Computed values

tetragonal CsKNa$_{2}$Te$_{2}$ (space group P4mm, no. 99); PET-OMat-S (machine-learned potential); C$_{44}$: 6.20 GPa; VRH Poisson's ratio: 0.292; longitudinal wave speed c$_{L}$ in a polycrystal: 2.717 km/s; transverse wave speed c$_{T}$ in a polycrystalline solid: 1.472 km/s; Θ$_{D}$ (elastic): 144.1 K
MoV (space group Pm-3m); PBEsol; C$_{44}$: 54.19 GPa; VRH Poisson's ratio: 0.358; longitudinal wave speed c$_{L}$ in a polycrystal: 6.307 km/s; transverse wave speed c$_{T}$ in a polycrystalline solid: 2.967 km/s; Θ$_{D}$ (elastic): 412.3 K
cubic NiIn$_{2}$ (space group Fm$\bar{3}$m, no. 225); HSE06; C$_{44}$: 34.33 GPa; VRH Poisson's ratio: 0.313; longitudinal wave speed c$_{L}$ in a polycrystal: 4.152 km/s; transverse wave speed c$_{T}$ in a polycrystalline solid: 2.166 km/s; Θ$_{D}$ (elastic): 267.9 K
rhombohedral HgAl$_{4}$As$_{4}$S (space group R3m, no. 160); MACE-MPA-0 (machine-learned potential); C$_{44}$: 25.10 GPa; VRH Poisson's ratio: 0.326; longitudinal wave speed c$_{L}$ in a polycrystal: 4.986 km/s; transverse wave speed c$_{T}$ in a polycrystalline solid: 2.536 km/s; Θ$_{D}$ (elastic): 293.2 K
Cs3H2F (space group P-3m1); PET-MAD-S 1.6 (machine-learned potential); C$_{44}$: 12.25 GPa; VRH Poisson's ratio: 0.230; longitudinal wave speed c$_{L}$ in a polycrystal: 2.497 km/s; transverse wave speed c$_{T}$ in a polycrystalline solid: 1.478 km/s; Θ$_{D}$ (elastic): 156.6 K
Na2YAgI6 (space group R3); MACE-MPA-0 (machine-learned potential); C$_{44}$: 2.62 GPa; VRH Poisson's ratio: 0.335; longitudinal wave speed c$_{L}$ in a polycrystal: 1.865 km/s; transverse wave speed c$_{T}$ in a polycrystalline solid: 0.930 km/s; Θ$_{D}$ (elastic): 89.93 K
LiBaGaSb2 (space group I-4m2); MACE-MPA-0 (machine-learned potential); C$_{44}$: 13.06 GPa; VRH Poisson's ratio: 0.311; longitudinal wave speed c$_{L}$ in a polycrystal: 2.983 km/s; transverse wave speed c$_{T}$ in a polycrystalline solid: 1.561 km/s; Θ$_{D}$ (elastic): 170.0 K
tetragonal Ti$_{4}$RuAg (space group P4/mmm, no. 123); PET-OMat-S (machine-learned potential); C$_{44}$: 71.35 GPa; VRH Poisson's ratio: 0.292; longitudinal wave speed c$_{L}$ in a polycrystal: 5.551 km/s; transverse wave speed c$_{T}$ in a polycrystalline solid: 3.008 km/s; Θ$_{D}$ (elastic): 392.9 K
tetragonal Ba$_{2}$SbBr (space group P4/mmm, no. 123); MACE-MPA-0 (machine-learned potential); C$_{44}$: 10.15 GPa; VRH Poisson's ratio: 0.246; longitudinal wave speed c$_{L}$ in a polycrystal: 3.148 km/s; transverse wave speed c$_{T}$ in a polycrystalline solid: 1.827 km/s; Θ$_{D}$ (elastic): 172.9 K
tetragonal Ti$_{5}$Ni$_{3}$ (space group P4/mmm, no. 123); PET-OMat-S (machine-learned potential); C$_{44}$: 68.13 GPa; VRH Poisson's ratio: 0.348; longitudinal wave speed c$_{L}$ in a polycrystal: 5.742 km/s; transverse wave speed c$_{T}$ in a polycrystalline solid: 2.769 km/s; Θ$_{D}$ (elastic): 380.8 K
SrCaNI (space group P63mc); PET-MAD-S 1.6 (machine-learned potential); C$_{44}$: 27.97 GPa; VRH Poisson's ratio: 0.236; longitudinal wave speed c$_{L}$ in a polycrystal: 4.500 km/s; transverse wave speed c$_{T}$ in a polycrystalline solid: 2.646 km/s; Θ$_{D}$ (elastic): 299.3 K
Cd2In3AlO8 (space group R-3m); PET-OMAD-S (machine-learned potential); C$_{44}$: 43.97 GPa; VRH Poisson's ratio: 0.369; longitudinal wave speed c$_{L}$ in a polycrystal: 5.450 km/s; transverse wave speed c$_{T}$ in a polycrystalline solid: 2.483 km/s; Θ$_{D}$ (elastic): 354.4 K
rhombohedral GaGeAs (space group R$\bar{3}$m, no. 166); PBEsol; C$_{44}$: 36.19 GPa; VRH Poisson's ratio: 0.234; estimated Vickers hardness (empirical correlation): 6.441 GPa; longitudinal wave speed c$_{L}$ in a polycrystal: 4.836 km/s; transverse wave speed c$_{T}$ in a polycrystalline solid: 2.849 km/s; Θ$_{D}$ (elastic): 331.1 K
tetragonal AgGaS$_{2}$; PET-OMAD-S (machine-learned potential); C$_{44}$: 23.45 GPa; VRH Poisson's ratio: 0.365; longitudinal wave speed c$_{L}$ in a polycrystal: 4.465 km/s; transverse wave speed c$_{T}$ in a polycrystalline solid: 2.056 km/s; Θ$_{D}$ (elastic): 250.1 K [experiment: C44 24.1 GPa (chalcopyrite, Brillouin scattering), Poisson's ratio 0.37, Debye temperature 255 K (T -> 0 K)]
Al4P3As (space group R3m); GFN1-xTB (tight binding); C$_{44}$: 30.89 GPa; VRH Poisson's ratio: 0.280; estimated Vickers hardness (empirical correlation): 5.364 GPa; longitudinal wave speed c$_{L}$ in a polycrystal: 6.606 km/s; transverse wave speed c$_{T}$ in a polycrystalline solid: 3.650 km/s; Θ$_{D}$ (elastic): 435.6 K
trigonal Al$_{4}$B$_{2}$As$_{3}$Sb$_{3}$ (space group P3m1, no. 156); PBEsol; C$_{44}$: 29.66 GPa; VRH Poisson's ratio: 0.303; estimated Vickers hardness (empirical correlation): 4.452 GPa; longitudinal wave speed c$_{L}$ in a polycrystal: 4.885 km/s; transverse wave speed c$_{T}$ in a polycrystalline solid: 2.595 km/s; Θ$_{D}$ (elastic): 304.7 K
cubic HfAgZn$_{2}$ (space group F$\bar{4}$3m, no. 216); HSE06; C$_{44}$: 53.44 GPa; VRH Poisson's ratio: 0.373
tetragonal HfNi$_{4}$Al$_{3}$ (space group P4/mmm, no. 123); PET-OMat-S (machine-learned potential); C$_{44}$: 83.85 GPa; VRH Poisson's ratio: 0.337; longitudinal wave speed c$_{L}$ in a polycrystal: 5.461 km/s; transverse wave speed c$_{T}$ in a polycrystalline solid: 2.708 km/s; Θ$_{D}$ (elastic): 383.6 K
rhombohedral Ta$_{2}$W$_{5}$ (space group R$\bar{3}$m, no. 166); PET-OMAD-S (machine-learned potential); C$_{44}$: 99.22 GPa; VRH Poisson's ratio: 0.332; longitudinal wave speed c$_{L}$ in a polycrystal: 4.565 km/s; transverse wave speed c$_{T}$ in a polycrystalline solid: 2.290 km/s; Θ$_{D}$ (elastic): 302.3 K
tetragonal LiZnPO$_{4}$ (space group I$\bar{4}$, no. 82); MACE-MPA-0 (machine-learned potential); C$_{44}$: 41.88 GPa; VRH Poisson's ratio: 0.295; longitudinal wave speed c$_{L}$ in a polycrystal: 5.659 km/s; transverse wave speed c$_{T}$ in a polycrystalline solid: 3.050 km/s; Θ$_{D}$ (elastic): 437.4 K
tetragonal WPt$_{4}$Al$_{3}$ (space group P4/mmm, no. 123); EAM (force field) (remark: doubtful: it relaxed to a cell whose proportions differ from the given one's by over 8%); C$_{44}$: 60.66 GPa; VRH Poisson's ratio: 0.378; longitudinal wave speed c$_{L}$ in a polycrystal: 4.179 km/s; transverse wave speed c$_{T}$ in a polycrystalline solid: 1.849 km/s; Θ$_{D}$ (elastic): 249.6 K
tetragonal Ti$_{2}$GaSb$_{3}$ (space group P$\bar{4}$m2, no. 115); PET-OMAD-S (machine-learned potential); C$_{44}$: 68.20 GPa; VRH Poisson's ratio: 0.225; longitudinal wave speed c$_{L}$ in a polycrystal: 4.967 km/s; transverse wave speed c$_{T}$ in a polycrystalline solid: 2.958 km/s; Θ$_{D}$ (elastic): 360.7 K
rhombohedral Sn$_{3}$SiO$_{8}$ (space group R$\bar{3}$, no. 148); rigid-ion Morse (force field); C$_{44}$: 100.6 GPa; VRH Poisson's ratio: 0.304; longitudinal wave speed c$_{L}$ in a polycrystal: 7.593 km/s; transverse wave speed c$_{T}$ in a polycrystalline solid: 4.027 km/s; Θ$_{D}$ (elastic): 616.2 K
Ta3RhPt2 (space group P4/mmm); PET-OMat-S (machine-learned potential); C$_{44}$: 126.5 GPa; VRH Poisson's ratio: 0.314; longitudinal wave speed c$_{L}$ in a polycrystal: 4.504 km/s; transverse wave speed c$_{T}$ in a polycrystalline solid: 2.348 km/s; Θ$_{D}$ (elastic): 308.8 K
tetragonal RhIrCu$_{6}$ (space group P4/mmm, no. 123); PBEsol; C$_{44}$: 102.2 GPa; VRH Poisson's ratio: 0.373; longitudinal wave speed c$_{L}$ in a polycrystal: 4.921 km/s; transverse wave speed c$_{T}$ in a polycrystalline solid: 2.213 km/s; Θ$_{D}$ (elastic): 324.4 K
rhombohedral Ti$_{2}$PdN (space group R3m, no. 160); PET-OMAD-S (machine-learned potential); C$_{44}$: 47.84 GPa; VRH Poisson's ratio: 0.326; longitudinal wave speed c$_{L}$ in a polycrystal: 6.293 km/s; transverse wave speed c$_{T}$ in a polycrystalline solid: 3.195 km/s; Θ$_{D}$ (elastic): 461.2 K
trigonal Ti$_{6}$As (space group P$\bar{3}$1m, no. 162); PET-OMAD-S (machine-learned potential); C$_{44}$: 46.65 GPa; VRH Poisson's ratio: 0.359; longitudinal wave speed c$_{L}$ in a polycrystal: 5.460 km/s; transverse wave speed c$_{T}$ in a polycrystalline solid: 2.559 km/s; Θ$_{D}$ (elastic): 327.8 K
trigonal RbMgSbCl$_{6}$ (space group P312, no. 149); PET-OMat-S (machine-learned potential); C$_{44}$: 5.67 GPa; VRH Poisson's ratio: 0.321; longitudinal wave speed c$_{L}$ in a polycrystal: 2.992 km/s; transverse wave speed c$_{T}$ in a polycrystalline solid: 1.536 km/s; Θ$_{D}$ (elastic): 160.0 K
tetragonal MgHg$_{2}$Zn$_{2}$Se$_{5}$ (space group I$\bar{4}$m2, no. 119); PET-MAD-S 1.6 (machine-learned potential); C$_{44}$: 27.56 GPa; VRH Poisson's ratio: 0.331; longitudinal wave speed c$_{L}$ in a polycrystal: 3.607 km/s; transverse wave speed c$_{T}$ in a polycrystalline solid: 1.813 km/s; Θ$_{D}$ (elastic): 204.0 K
rhombohedral SrIrGe$_{2}$ (space group R$\bar{3}$m, no. 166); MACE-MPA-0 (machine-learned potential); C$_{44}$: 31.64 GPa; VRH Poisson's ratio: 0.387; longitudinal wave speed c$_{L}$ in a polycrystal: 3.637 km/s; transverse wave speed c$_{T}$ in a polycrystalline solid: 1.563 km/s; Θ$_{D}$ (elastic): 188.3 K
cubic TiAgCo$_{4}$ (space group F$\bar{4}$3m, no. 216); PBEsol (remark: doubtful); C$_{44}$: 88.92 GPa; maximum atom-resolved spin moment: 1.324 μB; VRH Poisson's ratio: 0.311; longitudinal wave speed c$_{L}$ in a polycrystal: 5.732 km/s; transverse wave speed c$_{T}$ in a polycrystalline solid: 3.000 km/s; Θ$_{D}$ (elastic): 434.3 K
trigonal KMgRhCl$_{6}$ (space group P312, no. 149); PET-OMAD-S (machine-learned potential); C$_{44}$: 7.47 GPa; VRH Poisson's ratio: 0.312; longitudinal wave speed c$_{L}$ in a polycrystal: 3.561 km/s; transverse wave speed c$_{T}$ in a polycrystalline solid: 1.862 km/s; Θ$_{D}$ (elastic): 209.0 K